DFT results

[PBE] GeWO₅ (Pm, monoclinic), at 12 GPa: density of states within about 0.2 eV of the Fermi level = 0.124 states/eV per atom